Simulation summary

RhPtAl2 (P4/mmm) by MACE-MPA-0 (machine-learned potential) (remark: without LO-TO splitting) => highest phonon wavenumber at q = 0 (without LO–TO splitting) 338 cm^-1
CuPt-ordered GaAlAs2, uniaxial strain ∥ [0001]: +2.4% by GFN1-xTB (tight binding) (remark: without LO-TO splitting) => highest phonon wavenumber at q = 0 (without LO–TO splitting) 317 cm^-1
Zr3Sn3N8 (Imm2) by GGA-PBE (remark: without LO-TO splitting) => highest phonon wavenumber at q = 0 (without LO–TO splitting) 744 cm^-1
GaAlNBi (Pmm2) by GGA-PBEsol (remark: without LO-TO splitting) => highest phonon wavenumber at q = 0 (without LO–TO splitting) 729 cm^-1
Ti2GeO6 (C222), +2.4% [100] uniaxial strain, lateral dimensions fixed by GGA-PBEsol (remark: without LO-TO splitting) => highest phonon wavenumber at q = 0 (without LO–TO splitting) 974 cm^-1
Ba4ZrSn3O12 (Im-3m) by SevenNet-0 (machine-learned potential) (remark: without LO-TO splitting) => highest phonon wavenumber at q = 0 (without LO–TO splitting) 726 cm^-1
CdHgS2 (P-4m2), shear strain of +2.25% between the [110] and [001] directions by r²SCAN (remark: without LO-TO splitting) => highest phonon wavenumber at q = 0 (without LO–TO splitting) 279 cm^-1
NbWS4 (P-6m2), -0.5% biaxial strain in the (0001) plane by PBE+D3(BJ) (remark: without LO-TO splitting) => highest phonon wavenumber at q = 0 (without LO–TO splitting) 423 cm^-1